DFT results

compound	symmetry	case	theory	lowest optical phonon at the zone centre (negative if imaginary) [cm⁻¹]
Ta₆V₂Pt	Immm	-	GGA-PBEsol	87.96
Mn4Co3Ni	I4/mmm	-	MACE-MPA-0 (machine-learned potential)	157.5
NiAl₂	Fm-3m	-	GGA-PBEsol	278.6
hexagonal close-packed Ni	-	under biaxial strain of -3% in the (10-10) plane	GGA-PBEsol	154.7
Pd12AuIn3	P4/mmm	-	PET-OMat-S (machine-learned potential)	45.02
InGaAl₈As₄Bi₆	Pm	-	PET-MAD-S 1.6 (machine-learned potential)	23.24
CO2	Pnma	at 2 GPa	HSE06+D3	53.92
CoNi₃Cu₂	P-3m1	-	EAM (force field)	111.2